First-principles data

compound & case & method & remark & indium-115 isotropic HFC constant [MHz] & ¹¹⁵In anisotropic HF coupling A$_{aniso}$ (A∥ = A$_{iso}$ + 2A_aniso) [MHz] \\
\hline
bixbyite indium(III) oxide & Ca on the In site, charge +1, spin 1, on the In site with 6 O at a mean 2.18 Å, about Ci symmetry, nucleus: In with 5 O at 2.08 to 2.21 Å, 2.55 Å from the atom with the most spin, mean of 2 alike & HSE06 hybrid DFT & a lower, rearranged state exists; the isotropic part lacks core polarization & -108 & -1.37 \\